{"compound": "MoP", "space_group": "P6̄m2, No. 187", "system": "(112̄0) surface, 8.0 Å film", "method": "DFT (PBEsol)", "WF [eV]": 4.59}